Calculated properties

- amorphous In-Ga oxide (In:Ga = 2:1), O atom (bonded to 1 In and 2 Ga; 3.43 Å from the defect) at an O vacancy holding one H (charge +1; as H on metal; the missing O was bonded to 1 In and 2 Ga; nearest metals In at 1.6 Å, Ga at 1.9 Å, Ga at 3.2 Å, In at 3.2 Å and Ga at 3.3 Å): LAK on r2SCAN geometries (remark: such values missed their lab check; a learned potential made the glass; includes a lasting rearrangement of the glass) quadrupole coupling C_Q of ¹⁷O 4.64 MHz
- amorphous In-Zn oxide (In:Zn = 2:1), O atom (neighbours Zn at 2.02 Å (which has 3 O), In at 2.16 Å (5 O), In at 2.20 Å (6 O), In at 2.24 Å (6 O); 3.2 Å from the defect) at interstitial H (charge -1; as H on metal; nearest metals Zn at 1.6 Å, Zn at 1.7 Å, In at 2.9 Å, In at 3.3 Å and Zn at 3.6 Å): HSE06 on r2SCAN geometries (remark: such values missed their lab check; a learned potential made the glass; usually not the lowest form at this charge; includes a lasting rearrangement of the glass) quadrupole coupling C_Q of ¹⁷O -2.05 MHz, field-gradient asymmetry η 0.60
- amorphous gallium zinc oxide with an atomic Ga:Zn ratio of 1:2, O atom (bonded to 1 Ga and 2 Zn; 3.07 Å from the defect) at interstitial H (charge -1; as H on metal; nearest metals Zn at 1.7 Å, Zn at 1.8 Å, Zn at 2.7 Å, Zn at 3.0 Å and Zn at 3.3 Å): HSE06 on r2SCAN geometries (remark: such values missed their lab check; a learned potential made the glass; usually not the lowest form at this charge; includes a lasting rearrangement of the glass) quadrupole coupling C_Q of ¹⁷O 4.96 MHz
- amorphous Ga₂O₃, O atom (bonded to 3 Ga; 2.95 Å from the defect) at an O vacancy holding two H (charge +2; as one H on metal and a hydroxyl; the missing O was bonded to 3 Ga; nearest metals Ga at 1.8 Å, Ga at 1.8 Å, Ga at 2.3 Å, Ga at 2.9 Å and Ga at 3.3 Å): LAK on r2SCAN geometries (remark: such values missed their lab check; a learned potential made the glass) quadrupole coupling C_Q of ¹⁷O -4.00 MHz
- non-crystalline In–Ga–Zn oxide with [In]:[Ga]:[Zn] = 4:1:1, O atom (bonded to 3 In; 3.39 Å from the defect) at an O vacancy with one H 3.2 Å away (charge -1; as H on metal; the missing O was bonded to 2 In, 1 Ga and 1 Zn; the metals nearest to the vacant site are Ga at 1.5 Å, In at 1.9 Å, In at 2.1 Å, Ga at 3.7 Å and In at 3.8 Å): LAK on r2SCAN geometries (remark: such values missed their lab check; a learned potential made the glass; it may ionize in a larger cell; metals trap two of the electrons, and in HSE06 such forms are almost never as stable as charge +1; includes a lasting rearrangement of the glass) quadrupole coupling C_Q of ¹⁷O 4.93 MHz
- amorphous Ga-Zn oxide (Ga:Zn = 2:1), O atom (bonded to 2 Ga and 1 Zn; 3.45 Å from the defect) at an O vacancy holding two H (charge +2; as one H on metal and a hydroxyl; the missing O was bonded to 2 Ga and 1 Zn; nearest metals Zn at 1.7 Å, Ga at 1.8 Å, Ga at 3.1 Å, Ga at 3.3 Å and Ga at 3.3 Å): HSE06 on r2SCAN geometries (remark: such values missed their lab check; a learned potential made the glass; includes a lasting rearrangement of the glass) quadrupole coupling C_Q of ¹⁷O 5.84 MHz
- amorphous gallium zinc oxide with an atomic Ga:Zn ratio of 1:1, O atom (bonded to 2 Ga and 1 Zn; 3.42 Å from the defect) at an O vacancy (charge +2; the missing O was bonded to 2 Ga and 1 Zn; nearest metals Ga at 2.7 Å, Ga at 3.2 Å, Ga at 3.3 Å, Zn at 3.4 Å and Ga at 3.5 Å): HSE06 on r2SCAN geometries (remark: such values missed their lab check; a learned potential made the glass; includes a lasting rearrangement of the glass) quadrupole coupling C_Q of ¹⁷O 4.18 MHz
- amorphous indium zinc oxide with an atomic In:Zn ratio of 5:1, O atom (bonded to 3 In and 1 Zn at 2.05 to 2.23 Å) (the higher in coupling of 2 such), quenched structure 7, no defects: HSE06 on r2SCAN geometries (remark: such values missed their lab check; a learned potential made the glass) quadrupole coupling C_Q of ¹⁷O -1.88 MHz
- amorphous In-Ga-Zn oxide (In:Ga:Zn = 10:1:1), O atom (bonded to 2 In and 1 Ga; 2.57 Å from the defect) at interstitial H (charge -1; as H on metal; nearest metals In at 1.9 Å, In at 2.0 Å, Zn at 2.5 Å, In at 3.0 Å and In at 3.6 Å): LAK on r2SCAN geometries (remark: such values missed their lab check; a learned potential made the glass; usually not the lowest form at this charge) quadrupole coupling C_Q of ¹⁷O 4.56 MHz
- amorphous In2O3, O atom (bonded to 3 In; 3.76 Å from the defect) at interstitial H (charge -1; as H on metal; nearest metals In at 1.9 Å, In at 2.1 Å, In at 2.9 Å, In at 3.3 Å and In at 3.4 Å): r²SCAN (remark: such values missed their lab check; a learned potential made the glass; usually not the lowest form at this charge) quadrupole coupling C_Q of ¹⁷O 4.90 MHz, field-gradient asymmetry η 0.58
- non-crystalline In–Ga–Zn oxide with [In]:[Ga]:[Zn] = 3:1:1, O atom (neighbours Ga at 1.87 Å (which has 4 O), In at 2.19 Å (5 O), In at 2.26 Å (3 O), In at 2.29 Å (6 O); 2.47 Å from the defect) at an O vacancy with one H 2.7 Å away (charge -1; as H on metal; the missing O was bonded to 2 In and 1 Ga; the metals nearest to the vacant site are In at 1.5 Å, Ga at 1.7 Å, In at 2.9 Å, Zn at 3.2 Å and In at 3.3 Å): HSE06 on r2SCAN geometries (remark: such values missed their lab check; a learned potential made the glass; metals trap two of the electrons, and in HSE06 such forms are almost never as stable as charge +1; includes a lasting rearrangement of the glass) quadrupole coupling C_Q of ¹⁷O 2.62 MHz, field-gradient asymmetry η 0.39
- non-crystalline In–Ga–Zn oxide with [In]:[Ga]:[Zn] = 1:3:2, O atom (bonded to 1 Ga and 3 Zn; to 1 Ga and 2 Zn without the defect; 2.89 Å from the defect) at an O vacancy (charge 0; the missing O was bonded to 1 In, 2 Ga and 1 Zn; nearest metals In at 1.6 Å, Ga at 2.0 Å, Zn at 2.1 Å, Ga at 2.2 Å and Zn at 3.6 Å): LAK on r2SCAN geometries (remark: such values missed their lab check; a learned potential made the glass; the sign means little, as η is near 1) quadrupole coupling C_Q of ¹⁷O 3.72 MHz